Within rev-vdW-DF2, the formation of Mo(NH2)(CO)2* and H* from Mo(NH3)(CO)2* on the Mo/N-terminated β-Mo2N(001) slab (remark: the surface itself rearranges) is found to have a transition-state N–H bond length for the bond being broken of 1.41 Å, a transition-state imaginary-mode wavenumber with immobile slab atoms, sign dropped of 1255 cm-1, a q_ads(TS), net Bader charge of -1.18 e and a ΔE_ZPE‡ for the forward reaction of -0.13 eV.
Within rev-vdW-DF2, the reaction Ti(CH3CH(CH3)O)2(NH)* → Ti(CH3CH(CH3)OH)(CH3CH(CH3)O)N* on N/Ti-terminated TiN(100) is found to have a transition-state N–H bond length for the bond being broken of 1.56 Å, an oxygen-hydrogen distance in the activated complex (bond being formed) of 1.11 Å, a transition-state imaginary-mode wavenumber with immobile slab atoms, sign dropped of 542 cm-1, a q_ads(TS), net Bader charge of -0.40 e and a ΔE_ZPE‡ for the forward reaction of -0.05 eV.